DFT results

compound; system; method; remark; result
a-InGaZnO4 (cooling rate 270 K/ps); "O vacancy holding one H (charge 0; as H on metal; the missing O was bonded to 1 In, 1 Ga and 2 Zn; nearest metals Ga at 1.8 Å, Zn at 2.1 Å, In at 2.4 Å, Zn at 2.6 Å and Ga at 2.6 Å)"; HSE06 on r2SCAN geometries; "not checked against measurements; a learned potential made the glass; this form is never the stable one in HSE06"; "In, Ga and H hyperfine-induced ESR width (SD of the full spectrum about its centre) 181.1 mT; square root of the second central moment of the full EPR spectrum due to In, Ga and H hyperfine interactions without the nucleus contributing most 45.6 mT; spin PR (fraction of the ~170-atom supercell) 0.046"
amorphous Ga-Zn mixed oxide with a molar Ga-to-Zn ratio of 5:1; "O vacancy (charge +1; the missing O was bonded to 2 Ga and 1 Zn; nearest metals Ga at 1.6 Å, Zn at 2.0 Å, Ga at 2.5 Å, Ga at 2.8 Å and Ga at 3.2 Å)"; DFT-r2SCAN; "not checked against measurements; a learned potential made the glass; this form is never the stable one in HSE06"; "In, Ga and H hyperfine-induced ESR width (SD of the full spectrum about its centre) 117.8 mT; square root of the second central moment of the full EPR spectrum due to In, Ga and H hyperfine interactions without the nucleus contributing most 6.8 mT; spin PR (fraction of the ~170-atom supercell) 0.026"
Ga2O3 in the amorphous phase; "O vacancy (charge +1; the missing O was bonded to 3 Ga; nearest metals Ga at 1.6 Å, Ga at 2.8 Å, Ga at 2.9 Å, Ga at 3.2 Å and Ga at 3.3 Å)"; LAK on r2SCAN geometries; "not checked against measurements; a learned potential made the glass; this form is never the stable one in HSE06"; "In, Ga and H hyperfine-induced ESR width (SD of the full spectrum about its centre) 218.8 mT; square root of the second central moment of the full EPR spectrum due to In, Ga and H hyperfine interactions without the nucleus contributing most 6.3 mT; spin PR (fraction of the ~180-atom supercell) 0.019"
a-In–Ga–Zn–O with cation ratio In:Ga:Zn = 1:4:1; "O vacancy holding one H (charge 0; as H on metal; the missing O was bonded to 1 In, 1 Ga and 1 Zn; nearest metals Ga at 1.7 Å, In at 1.8 Å, Zn at 2.1 Å, Ga at 3.5 Å and Zn at 3.6 Å)"; LAK on r2SCAN geometries; "not checked against measurements; a learned potential made the glass; it may ionize in a larger cell; this form is never the stable one in HSE06"; "In, Ga and H hyperfine-induced ESR width (SD of the full spectrum about its centre) 171.1 mT; square root of the second central moment of the full EPR spectrum due to In, Ga and H hyperfine interactions without the nucleus contributing most 49.8 mT; spin PR (fraction of the ~170-atom supercell) 0.051"